Simulation summary

We ran PBEsol on CuHf$_{4}$Pt (P4/mmm, no. 123) and found that its elastic constant C33 is 172.5 GPa, its elastic constant C44 is 78.90 GPa, its Poisson's ratio (Hill average) is 0.324, its longitudinal speed of sound in a polycrystal is 3.918 km/s, its transverse speed of sound in a polycrystal is 1.998 km/s and its elastic Debye temperature is 251.8 K.
When CaF$_{6}$NaRb$_{2}$ (Fm$\bar{3}$m, no. 225) (at a pressure of 12 GPa) is calculated with HSE06 (remark: doubtful: a missing or small moment may come from starting with too little spin, or none), the calculated band gap is 0.00 eV.
We ran M06 on akimotoite (MgO$_{3}$Si) (R$\bar{3}$, no. 148) (-0.75% strain applied along the [1$\bar{1}$00] axis) and found that its calculated smallest direct gap is 9.375 eV. Measurements on unstrained MgO3Si (enstatite, Pbca) find a band gap of 8.8 eV (300 K, normal-incidence specular reflectance).
When Zn5SSe3Te (R3m) is calculated with PBEsol, the volume is 22.8 Å³/atom.